Calculated properties

Compound; Space group; Theory; Remark; Mixing enthalpy with respect to Cmmm PbSn3Te4 and Cmmm PbSn3Se4 [meV/atom]
PbSn3Te2Se2; Cmmm, no. 65; HSE06; doubtful: it includes the strain energy of another functional's geometry; 41.38